CsSiAsTe [#215], (310) slab by r²SCAN -> surface energy σ 0.11 J/m2
AlGaZnGeN4 [#4], (10-1) slab by r²SCAN -> surface energy σ 1.97 J/m2
InZn3Cd12NTe15 [#160], (32-51) slab by r²SCAN -> surface energy σ 0.43 J/m2
Hg2Nb2O7 [Fd-3m], (110) surface by r²SCAN -> surface energy σ 1.59 J/m2
C4N4S3 [Pbcn], (101) surface by r²SCAN+rVV10 -> surface energy σ 0.16 J/m2
GaIn3O6 [#146], (10-14) slab by r²SCAN (remark: may be polar) -> surface energy σ 1.49 J/m2
AlF3 [Pm-3m], (100) surface by r²SCAN -> surface energy σ 1.00 J/m2
PrLiO2 [#14], (111) slab by r²SCAN -> surface energy σ 1.08 J/m2